{"formula": "orthorhombic Sc2TiO5", "sg": "Cmc21", "xc": "HSE06", "computed least direct gap [eV]": 5.02}